{"formula": "trigonal beryllium cadmium zinc sulfide (Be2CdZnS4)", "sg": "P3m1", "xc": "r²SCAN", "directional harmonic mean hole mass ⟨1/mh*⟩⁻¹ [mₑ]": 0.651}
{"formula": "tetragonal intermetallic IrIn6", "sg": "P4/mmm", "case": "-1.5% equibiaxial strain in (110)", "xc": "r²SCAN", "density of states within about 0.2 eV of the Fermi energy [states/eV per atom]": 0.442, "strain energy [meV per atom]": 0.385, "direction-averaged in-plane stress σip (positive for tension) [GPa]": -0.607}
{"formula": "orthorhombic NaH2SI", "sg": "Pmma", "xc": "GGA-PBEsol", "volume [Å3/atom]": 23}
{"formula": "tetragonal gallium telluride (Ga2Te3)", "sg": "I41md", "case": "lattice fixed to that of In2Te3", "xc": "HSE", "calculated energy gap [eV]": 1.6, "lab value": "unstrained Ga2Te3 (sphalerite type, F-43m): band gap 1.1 eV"}
{"formula": "orthorhombic zinc cadmium mercury selenide (ZnCd2HgSe4)", "sg": "Pmm2", "xc": "PET-OMAD-S+D3(BJ) (machine-learned potential)", "remark": "without LO-TO splitting", "maximum zone-center phonon frequency (no LO-TO splitting) [cm-1]": 218}
{"formula": "HfTa2W3", "sg": "Amm2", "xc": "HSE", "density of states within about 0.2 eV of the Fermi energy [states/eV per atom]": 0.713}
{"formula": "InSb3SeTe5", "sg": "R3m", "xc": "vdW-DF2", "calculated energy gap [eV]": 0.2}
{"formula": "Ag2InSnSb2", "sg": "R3m", "case": "-2.25% uniaxial strain along [0001]", "xc": "SCAN", "density of states within about 0.2 eV of the Fermi energy [states/eV per atom]": 0.360}